Calculated properties

At the hybrid DFT (HSE06) level, a film, in (001) orientation, of Au₄Cu₂Zn₃ (approximately 12 Å thick, indexed in the unit cell of the ordered structure) shows a work function of 4.4 eV.

At the DFT-PBEsol level, the (100) BaIr₂In₅ surface [Immm, No. 71] (10.9-Å-thick slab) shows a work function of 3.9 eV.

According to DFT-PBEsol, the (101̄0) TiNbFe₄ surface [P3̄m1, No. 164] (4.0-Å-thick slab) (remark: doubtful) has a work function of 4.3 eV.

According to DFT (LDA), the (110) Nb₃Cr surface [Fm3̄m, No. 225] (6.7-Å-thick slab) has a work function of 4.8 eV.

At the DFT (r2SCAN) level, the (101̄0) WCo₄Al surface [P3̄m1, No. 164] (4.0-Å-thick slab) shows a work function of 4.5 eV.

According to optB88-vdW, the (100) surface of Ir8Ni3 [C2/m] (8.1 Å film) has a work function of 5.1 eV.

According to DFT-PBEsol, the (010) Pt₇Cu₅ surface [C2/m, No. 12] (4.0-Å-thick slab) has a work function of 5.1 eV.

At the HSEsol level, the (001) FeZn₂ surface [I4₁/amd, No. 141] (5.4-Å-thick slab) (remark: doubtful) shows a work function of 4.4 eV.

At the TASK level, the (112̄0) SrMgZn₂ surface [R3̄m, No. 166] (4.6-Å-thick slab) shows a work function of 3.1 eV.

According to vdW-DF-cx, a film, in (110) orientation, of FePd₂Zn (about 8 Å thick, with silver in place of the outermost zinc) has a work function of 4.6 eV.

According to DFT (r2SCAN), the (110) C54 TiGe₂ surface (4.3-Å-thick slab) has a work function of 4.0 eV.

According to DFT (r2SCAN), the (110) D4 AgSbTe₂ surface (9.0-Å-thick slab) has a work function of 4.4 eV.

According to optB88-vdW, the (100) Mg₂PtPd₃ surface [Cmmm, No. 65] (6.0-Å-thick slab) has a work function of 4.8 eV.

According to DFT (r2SCAN), the (101̄0) Pt₂AuCu surface [R3̄m, No. 166] (8.0-Å-thick slab) has a work function of 5.3 eV.

According to DFT (r2SCAN), a film, in (001) orientation, of ScZnIn₂ (~7 Å thick ({0001} of the parent hexagonal lattice), outermost In replaced by Mg) has a work function of 3.7 eV.

At the hybrid DFT (HSE06) level, the (112̄0) Ru₂Co₂NiAl₅ surface [R3̄m, No. 166] (8.2-Å-thick slab) shows a work function of 4.7 eV.

At the hybrid DFT (HSE06) level, the (001) Mg₈Rh₂Au surface [C2/m, No. 12] (6.2-Å-thick slab) shows a work function of 3.4 eV.

According to DFT-PBEsol, the (010) Pd₄CuSn surface [C2/m, No. 12] (4.3-Å-thick slab) has a work function of 4.8 eV.

According to DFT (r2SCAN), the (100) Pt₄CuGa surface [C2/m, No. 12] (11.0-Å-thick slab) has a work function of 5.6 eV.

According to hybrid DFT (HSE06), a (100) film of La3PtTe2 (about 9 Å thick (on the ordered crystal's own axes)) (remark: doubtful: this k-mesh is coarse for a metal) has a work function of 3.0 eV.

According to DFT-PBEsol, the (100) surface of PdAg5 [Cmmm] (4.0 Å film) has a work function of 4.7 eV.

According to r2SCAN+D3(BJ)-ATM, the (010) surface of CuP4 [P21/c] (7.3 Å film) has a work function of 5.2 eV.

According to DFT (r2SCAN), the (100) NiCu surface [Pnma, No. 62] (3.5-Å-thick slab) (remark: doubtful) has a work function of 4.8 eV.

According to DFT (r2SCAN), the (010) TiCu₃O₄ surface [Cm, No. 8] (4.4-Å-thick slab) has a work function of 5.1 eV.